Simulation summary

Within LAK on r²SCAN geometries, an O atom (neighbours Zn at 1.92 Å (which has 4 O), Ga at 1.94 Å (4 O), Zn at 1.96 Å (4 O); 2.64 Å from the defect) at an O vacancy holding one H (charge -1; as H on metal; the missing O was bonded to 2 Ga and 1 Zn; nearest metals Ga at 1.9 Å, Zn at 2.1 Å, Ga at 2.7 Å, Ga at 3.1 Å and Zn at 3.4 Å) in amorphous InGaZnO4 (remark: such values missed their lab check; a learned potential made the glass; it may ionize in a larger cell; metals trap two of the electrons, and in HSE06 such forms are almost never as stable as charge +1; the sign means little, as η is near 1) is found to have a quadrupole coupling C_Q of ¹⁷O of -3.16 MHz and a field-gradient asymmetry η of 0.95.